Simulation summary

1. HfSnS2Se2, two-dimensional (2D) nanosheet: PBEsol (remark: doubtful) work function φ 5.95 eV
2. SnGeTe4, two-dimensional (2D) nanosheet: vdW-DF-cx work function φ 5.11 eV